First-principles data

When rock salt NaF (ion: Na, by: vacancy) is calculated with the learned potential PET-MAD (on structures that it relaxed and DFT didn't), the E<sub>m</sub>(V_Na) along the lowest-barrier path (MLIP) is 0.75 eV and the Na vacancy migration barrier for 3D diffusion (machine-learning potential) is 0.75 eV.